At the r²SCAN level, Sn transport along the (10-11)/[1-210] symmetric tilt grain boundary in hexagonal close-packed Ru (remark: this method missed its lab check) shows an activation energy Q for diffusion parallel to [1-210], incl. any defect formation of 3.46 eV, an activation energy Q for diffusion parallel to [10-1-2], incl. any defect formation of 4.15 eV, a change in diffusion activation energy from bulk to boundary (direction of lowest activation energy) of -1.32 eV and a ΔQ + E<sub>seg</sub> for the direction of lowest activation energy, with ΔQ = Q<sub>gb</sub> − Q<sub>bulk</sub> of -1.55 eV.

According to RPBE, Nb diffusion along the Σ13 (431)[-111] symmetric tilt grain boundary in bcc Mo (remark: the same calculation in r2SCAN missed its lab check) has an activation energy Q for diffusion parallel to [-111], incl. any defect formation of 3.02 eV, an activation energy Q for diffusion parallel to [2-57], incl. any defect formation of 3.26 eV, a change in diffusion activation energy from bulk to boundary (direction of lowest activation energy) of -0.96 eV and a ΔQ + E<sub>seg</sub> for the direction of lowest activation energy, with ΔQ = Q<sub>gb</sub> − Q<sub>bulk</sub> of -1.22 eV.

According to PBEsol, Ca diffusion along the Σ11 (113)[1-10] symmetric tilt grain boundary in fcc Rh (remark: the same calculation in r2SCAN missed its lab check) has an activation energy Q for diffusion parallel to [1-10], incl. any defect formation of 2.75 eV, an activation energy Q for diffusion parallel to [33-2], incl. any defect formation of 3.37 eV, a change in diffusion activation energy from bulk to boundary (direction of lowest activation energy) of -0.76 eV and a ΔQ + E<sub>seg</sub> for the direction of lowest activation energy, with ΔQ = Q<sub>gb</sub> − Q<sub>bulk</sub> of -1.37 eV.

According to RPBE, fluorine interfacial diffusion at the coincidence-lattice interface of W(110) against N-terminated TiN(111) (near-coincidence 14:13 cell, rotated through 0.8°, TiN layer under 0.8% and -2.2% in-plane strain) (remark: the same calculation in r2SCAN missed its lab check; an idealized interface; metastable, as the host can rebuild around the defect) has an activation energy Q for diffusion parallel to [-111], incl. any defect formation of 3.23 eV, an activation energy Q for diffusion parallel to [1-12], incl. any defect formation of 3.23 eV, a change in diffusion activation energy from bulk to boundary (direction of lowest activation energy) of 2.09 eV and a ΔQ + E<sub>seg</sub> for the direction of lowest activation energy, with ΔQ = Q<sub>gb</sub> − Q<sub>bulk</sub> of -1.44 eV.

At the PBEsol level, H diffusion along the coincidence interface of Ir(111) with TiN(001) (near-coincidence 16:11 cell, rotated through 4.3°, TiN layer under 3.6% and 0.3% in-plane strain) (remark: the same calculation in r2SCAN missed its lab check; an idealized interface) shows an activation energy Q for diffusion parallel to [-101], incl. any defect formation of 0.30 eV, an activation energy Q for diffusion parallel to [1-21], incl. any defect formation of 0.30 eV, a change in diffusion activation energy from bulk to boundary (direction of lowest activation energy) of -0.13 eV and a ΔQ + E<sub>seg</sub> for the direction of lowest activation energy, with ΔQ = Q<sub>gb</sub> − Q<sub>bulk</sub> of -0.91 eV.

At the r²SCAN level, grain boundary diffusion of B along the Σ5 (210)[001] symmetric tilt grain boundary in fcc Cu (remark: this method missed its lab check; may depend on the cell's width) shows an activation energy Q for diffusion parallel to [1-20], incl. any defect formation of 1.45 eV, a change in diffusion activation energy from bulk to boundary (direction of lowest activation energy) of 0.06 eV and a ΔQ + E<sub>seg</sub> for the direction of lowest activation energy, with ΔQ = Q<sub>gb</sub> − Q<sub>bulk</sub> of -1.55 eV.

At the r²SCAN level, boundary diffusion of Ti in fcc Al along the Σ11 (113)[1-10] symmetric tilt boundary (remark: this method missed its lab check) shows an activation energy Q for diffusion parallel to [1-10], incl. any defect formation of 1.73 eV and an activation energy Q for diffusion parallel to [33-2], incl. any defect formation of 2.38 eV.

At the RPBE level, grain boundary diffusion of Sn along the Σ5 (210)[001] symmetric tilt grain boundary in fcc Ir (remark: the same calculation in r2SCAN missed its lab check) shows an activation energy Q for diffusion parallel to [001], incl. any defect formation of 2.61 eV, an activation energy Q for diffusion parallel to [1-20], incl. any defect formation of 2.87 eV, a change in diffusion activation energy from bulk to boundary (direction of lowest activation energy) of -1.01 eV and a ΔQ + E<sub>seg</sub> for the direction of lowest activation energy, with ΔQ = Q<sub>gb</sub> − Q<sub>bulk</sub> of -2.04 eV.

At the r²SCAN level, N diffusion along the coincidence interface of Cu(111) with Ru(0001) (matched at 13:12 surface cells, rotated by 16.1°, Ru strained by -2.7% and -2.7%) (remark: this method missed its lab check; an idealized interface; metastable, as the host can rebuild around the defect) shows an activation energy Q for diffusion parallel to [-101], incl. any defect formation of 1.24 eV, an activation energy Q for diffusion parallel to [1-21], incl. any defect formation of 1.24 eV, a change in diffusion activation energy from bulk to boundary (direction of lowest activation energy) of 0.16 eV and a ΔQ + E<sub>seg</sub> for the direction of lowest activation energy, with ΔQ = Q<sub>gb</sub> − Q<sub>bulk</sub> of -1.55 eV.

At the r²SCAN level, P diffusing along the Rh(111)/TiN(111) CSL interface (N termination) (near-coincidence 16:13 cell, rotated through 13.9°, TiN layer under -0.4% and -0.4% in-plane strain) (remark: this method missed its lab check; an idealized interface) shows an activation energy Q for diffusion parallel to [-101], incl. any defect formation of 1.25 eV, an activation energy Q for diffusion parallel to [1-21], incl. any defect formation of 1.25 eV, a change in diffusion activation energy from bulk to boundary (direction of lowest activation energy) of -0.82 eV and a ΔQ + E<sub>seg</sub> for the direction of lowest activation energy, with ΔQ = Q<sub>gb</sub> − Q<sub>bulk</sub> of -1.84 eV.

At the r²SCAN level, B diffusion along the Σ7 (321)[-111] symmetric tilt grain boundary in bcc W (remark: this method missed its lab check) shows an activation energy Q for diffusion parallel to [-111], incl. any defect formation of 0.89 eV, an activation energy Q for diffusion parallel to [1-45], incl. any defect formation of 4.52 eV, a change in diffusion activation energy from bulk to boundary (direction of lowest activation energy) of -0.81 eV and a ΔQ + E<sub>seg</sub> for the direction of lowest activation energy, with ΔQ = Q<sub>gb</sub> − Q<sub>bulk</sub> of -4.35 eV.